Simulation summary

Ru2OCl6 in C2/m, No. 12 by HSE06+D3 -> calculated E_gap 1.09 eV
CoAu3 in P-6m2, No. 187 by r2SCAN meta-GGA -> calculated E_gap 0.00 eV
BeAl2SnAs4 in I-42m, No. 121 by HSE06 hybrid DFT -> calculated E_gap 1.56 eV
Li2Zn3Ge3O4N4 in P-4, No. 81 by HSE06 hybrid DFT -> calculated E_gap 3.68 eV
HoRhO3 in P21/m by r2SCAN+U (remark: 4f levels left out) -> calculated E_gap 1.79 eV
ZnAlPSe in R3m by HSE06 hybrid DFT -> calculated E_gap 2.89 eV
Na4GaAlTa2O10 in Cc, No. 9 by HSE06 hybrid DFT -> calculated E_gap 4.28 eV
Na4Eu(CN2)3 in Im-3m, No. 229 by HSE06 hybrid DFT -> calculated E_gap 1.83 eV
RhSnSbO6 in Pc, No. 7 by DD-r2SCANH with spin-orbit coupling -> calculated E_gap 2.09 eV
SnP2O7 (tin(IV) pyrophosphate) in P2_1/c, No. 14 by HSE06 hybrid DFT -> calculated E_gap 6.25 eV
PrNdTe2 in P-3m1, No. 164 by r2SCAN+rVV10 (remark: 4f levels left out) -> calculated E_gap 0.00 eV
Tl2Ag2HgZn3As4Se12 in C2 by r2SCAN meta-GGA -> calculated E_gap 1.30 eV